* phenacite-type germanium nitride, +2% axial strain in the [0001] direction: DFT-PBE me* 0.22 m₀
* Lu2Ge2O5 (space group P-3m1), at 8 GPa: DFT-PBEsol me* 0.31 m₀
* monoclinic SnWS5 (tin tungsten sulfide) (space group C2, #5): DFT-PBE (remark: doubtful: the gap is so narrow that the bands may be inverted) me* 0.23 m₀
* monoclinic Cu2GaAlO4 (copper gallium aluminum oxide) (space group C2/m, #12): MS2 me* 0.53 m₀
* trigonal titanium orthosilicate (space group P321, #150): revTPSS me* 2.34 m₀
* rhombohedral Sc3In2N5 (scandium indium nitride) (space group R-3m, #166), +0.8% biaxial strain parallel to (0001): DFT-PBEsol (remark: doubtful: the differences between the cells may be largely numerical noise or rounding) me* 0.37 m₀
* hexagonal germanium dioxide (space group P6_3/mmc, #194): DFT (LDA) me* 0.33 m₀
* trigonal C6 Si5 Sn1 (space group P3m1, #156): PBE+D3 me* 0.47 m₀